## Si(001)-(2×1) slab with the remaining surface sites passivated by hydrogen, band of the Ge-Cl stretch of Cl bonded to Ge (one mode per cell) at the reacting site after the step SiH2Cl2(g) → SiH2Cl* + Cl* (at neighbouring atoms of two dimers in one row (bare Ge and bare Ge)), supercell cross-section 2.4 nm²
rev-vdW-DF2 results
remark: not checked against measurements; the product may have lower forms
out-of-plane IR intensity per cell: 11 km/mol

## otherwise H-covered Ge(001)-2×1, with its top layer of Si, band of the twist of SiH2 bonded to two Ge (one mode per cell) at the reacting site before the step Cl* + H* → HCl(g) (with both atoms from the first of two neighbouring top atoms that aren't dimerised (SiH-Cl and SiH-H); each site atom also has an outer H), supercell cross-section 2.6 nm²
GGA-PBEsol results
remark: not checked against measurements
out-of-plane IR intensity per cell: 0.0 km/mol

## bare Ru(0001), band of the symmetric C-H stretch of CH3 bonded to O (one mode per cell) at the reacting site before the step OMe* + H* → MeOH (earlier: MeOH dissociates at a bond to H), 1.0 nm² cell
r²SCAN+rVV10 results
remark: not checked against measurements
out-of-plane IR intensity per cell: 12 km/mol

## clean Si0.75Ge0.25(001)-2×1, band of the Si-H stretch of SiH bonded to Ge and two Si (one mode per cell) at the reacting site after the step SiH2Cl2(g) → SiHCl2* + H* (at the two atoms of one dimer (bare Si and bare Si)), 2.4 nm² cell
GGA-PBEsol results
remark: not checked against measurements; the product may have lower forms; rough, from few k-points
infrared intensity per cell, sum of the two in-plane polarizations: 5.0 km/mol

## bare AlN(10-10), band of the Mo-N stretch of N bonded to two Al and Mo (one mode per cell) at the reacting site after the step MoO2Cl2 → MoO2Cl* + Cl*, 0.9 nm² cell
rev-vdW-DF2 results
remark: not checked against measurements; the product may have lower forms
out-of-plane IR intensity per cell: 150 km/mol

## β-Si3N4(0001) (NH2: 6.0 nm⁻², NH: 6.0 nm⁻²), band of the rock of CH3 bonded to N (mixed with the rock of CH3 bonded to C; the higher in wavenumber of 2 such; 3 modes per cell) at the reacting site after the step N-H* + Hf(NEtMe)4 → N-Hf(NEtMe)3* + HNEtMe, supercell cross-section 1.5 nm²
r²SCAN+rVV10 results
remark: not checked against measurements; the product may have lower forms
out-of-plane IR intensity per cell: 6.9 km/mol

## hydroxylated α-Al2O3(0001), with 15.3 bridging OH per nm², band of the O-H stretch of weakly hydrogen-bonded OH bonded to two Al (mixed with the O-H stretch of hydrogen-bonded OH bonded to two Al; one mode per cell) at the reacting site after the step O-H* + SiMe3Cl → O-SiMe3* + HCl, 1.4 nm² cell
rev-vdW-DF2 results
remark: not checked against measurements; the product may have lower forms
out-of-plane IR intensity per cell: 68 km/mol

## hydroxylated MgO(111), with 13.1 bridging OH per nm², band of the O-H stretch of weakly hydrogen-bonded OH bonded to three Mg and Mo (2 modes per cell) at the reacting site after the step O-H* + MoO2Cl2 → O-MoO2Cl* + HCl, 0.9 nm² cell
r²SCAN+rVV10 results
remark: not checked against measurements; the product may have lower forms
out-of-plane IR intensity per cell: 11 km/mol

## hydroxylated monoclinic HfO2(001), with 7.6 bridging OH per nm², band of the bend of OH bonded to two Hf (the 2nd highest in wavenumber of 3 such; one mode per cell) at the reacting site after the step O-H* + SiMe3(NMe2) → O-SiMe3* + HNMe2, 1.1 nm² cell
GGA-PBEsol results
remark: not checked against measurements; the product may have lower forms; rough, from few k-points
infrared intensity per cell, sum of the two in-plane polarizations: 130 km/mol

## amorphous SiO2 with 4.1 OH per nm², band of the C-C stretch of CH bonded to two C (mixed with the bend of CH bonded to two C; the highest in wavenumber of 4 such; 2 modes per cell) at the reacting site after the step O-H* + SiPh(OMe)3 → O-SiPh(OMe)2* + MeOH, 1.5 nm² cell
rev-vdW-DF2 results
remark: not checked against measurements; one small patch, and a learned potential made the glass; the product may have lower forms
out-of-plane IR intensity per cell: 0.6 km/mol

## hydroxylated monoclinic ZrO2(-111) (bridging OH density 4.5 nm⁻²), band of the O-H stretch of weakly hydrogen-bonded OH bonded to two Zr (one mode per cell) at the reacting site after the step O-H* + MoO2Cl2 → O-MoO2Cl* + HCl, supercell cross-section 1.3 nm²
GGA-PBEsol results
remark: not checked against measurements; the product may have lower forms; rough, from few k-points
infrared intensity per cell, sum of the two in-plane polarizations: 410 km/mol